δ-TiH2 (space group Fm-3m) by GGA-PBEsol (remark: without LO-TO splitting) → top zone-centre optical mode 1313 cm⁻¹
Ca₂TiSnO₆ (space group Fm3̄m, No. 225) by GW (G0W0@PBE) → calculated band gap 5.22 eV
Pb₂HfZrO₆ (space group Fm3̄m, No. 225) by r²SCAN → density 9.128 g/cm3, nearest-neighbor distance averaged over all atoms 2.234 Å, lattice parameter a 8.280 Å, average Zr-site bond length (6 nearest neighbors) 2.082 Å
InAlAsSb (space group P3m1, No. 156), +1.5% biaxial strain parallel to (101̄0) by GGA-PBEsol → lowest zone-centre optic mode frequency (negative when imaginary) 43.58 cm⁻¹
YAlZrO₅ (space group Amm2, No. 38), under 6 GPa pressure by GGA-PBEsol → harmonic mean of the directional hole effective masses 1.850 m₀
CsSb₂Se₄ (space group P1̄, No. 2), +3% biaxial strain parallel to (001) by PBE+D3(BJ) → harmonic mean of the directional hole effective masses 0.705 m₀, ΔE vs. the undeformed cell 7.045 meV/atom, average in-plane stress (tensile positive) 1.191 GPa
Zr₂AlN (space group P6₃/mmc, No. 194), +0.8% biaxial strain parallel to (0001) by GGA-PBEsol → density of states within about 0.2 eV of the Fermi energy 0.381 states/eV per atom, ΔE vs. the undeformed cell 1.700 meV/atom, average in-plane stress (tensile positive) 2.268 GPa
h-BN (space group P63/mmc), +1.5% biaxial strain in the (0001) plane, other dimensions held by r²SCAN+rVV10 → lowest zone-centre optic mode frequency (negative when imaginary) 17.20 cm⁻¹
ordered Zr₀.₈Ti₀.₂O₂ (space group Immm, No. 71) by SevenNet-l3i5 (machine-learned potential) (remark: without LO-TO splitting) → top zone-centre optical mode 644 cm⁻¹
Mn2IrSi2 (space group Pnnm) by GGA-PBE → formation energy per atom -0.25 eV atom⁻¹
YAlO₃ (space group R3̄, No. 148), under 8 GPa pressure by AM05 → calculated lowest direct bandgap 4.832 eV
Sc₃Al₂InN₆ (space group P31m, No. 157), keeping the Ga₃Al₂InN₆ lattice by rev-vdW-DF2 → harmonic mean of the directional hole effective masses 1.813 m₀
PtNi₃SiGe₃ (space group Pm, No. 6), shear strain of +1.5% between the [100] and [010] directions by PW91 → density of states within about 0.2 eV of the Fermi energy 0.352 states/eV per atom
Be₂TaVGa₂ (space group P6̄m2, No. 187) by MACE-MPA-0 (machine-learned potential) → lowest zone-centre optic mode frequency (negative when imaginary) 145.8 cm⁻¹
Ag₂InGaO₄ (space group C2/m, No. 12) by HSEsol → calculated lowest direct bandgap 2.154 eV
hexagonal ZnSe by LDA → second-order elastic constant C33 135.7 GPa, second-order elastic constant C44 25.42 GPa